Computed values

trigonal Se (P3221), +2% uniaxial strain along [0001] / PBE+D3(BJ) (remark: doubtful: the gap is so narrow that the bands may be inverted) / directionally averaged hole effective mass (harmonic mean) 0.155 m_0; vs lab value: unstrained Se (trigonal, P3121): hole mass = 1.4 m_e (density-of-states)
marcasite-type osmium diantimonide, uniaxially strained by +1% along [100] / DFT-r2SCAN / directionally averaged hole effective mass (harmonic mean) 0.437 m_0 / strain energy per atom 1.471 meV atom⁻¹ / uniaxial stress σ (positive in tension) 2.186 GPa
WMoO₆ (P2₁, monoclinic), (001) in-plane biaxial strain of +2% / DFT-PBE (remark: doubtful) / directionally averaged hole effective mass (harmonic mean) 1.478 m_0
GaAl2P3 (P3m1) / DFT-PBE / directionally averaged hole effective mass (harmonic mean) 0.284 m_0
LaYH₆O₆ (P6̄, hexagonal), (0001) in-plane biaxial strain of -2.4% / DFT-PBE / directionally averaged hole effective mass (harmonic mean) 1.015 m_0
InGaS₃ (Cm, monoclinic), (010) in-plane biaxial strain of +0.75% / DFT (LDA) / directionally averaged hole effective mass (harmonic mean) 0.922 m_0 / strain energy per atom 0.856 meV atom⁻¹ / mean in-plane stress σ∥ (positive = tensile) 0.998 GPa
PbHg₃Se₂Te₂ (Pm, monoclinic) / DFT-PBE (remark: doubtful: the gap is so narrow that the bands may be inverted) / directionally averaged hole effective mass (harmonic mean) 0.235 m_0
K₂Li₈TaNbO₁₀ (P1, triclinic), (010) in-plane biaxial strain of +1.6% / DFT (LDA) / directionally averaged hole effective mass (harmonic mean) 2.237 m_0 / strain energy per atom 2.639 meV atom⁻¹ / mean in-plane stress σ∥ (positive = tensile) 2.870 GPa
InAlP₂ (P3m1, trigonal) / TASK / directionally averaged hole effective mass (harmonic mean) 0.383 m_0
In₃GaAl₂N₆ (Cm, monoclinic) / DFT-PBE / directionally averaged hole effective mass (harmonic mean) 0.338 m_0
CaCdSn6S8 (P-42m) / DFT-PBE (remark: doubtful) / directionally averaged hole effective mass (harmonic mean) 0.634 m_0
In₄SeS₃ (P1, triclinic), (001) in-plane biaxial strain of +1.5%, no out-of-plane cell relaxation / PBE+D3(BJ) / directionally averaged hole effective mass (harmonic mean) 0.323 m_0 / strain energy per atom 2.604 meV atom⁻¹ / mean in-plane stress σ∥ (positive = tensile) 1.176 GPa